First-principles data

With r2SCAN on r2SCAN+rVV10 geometries, we obtain for a surface Cu atom (bonded to 7 Cu, and to O of the adsorbate; 0.1 Å above the adsorbate-free surface's top heavy atom; one of 2 alike) beside the adsorbed product of the step H2O → OH* + H* (H2O dissociates at a bond to H) on adsorbate-free Cu(110) (at a coverage of 0.93/nm²) (remark: the product may have lower forms) a ground-state QTAIM charge of Cu of 0.26 e and a Bader atomic charge q(Cu) in the core-hole final state, hole charge counted of 0.74 e.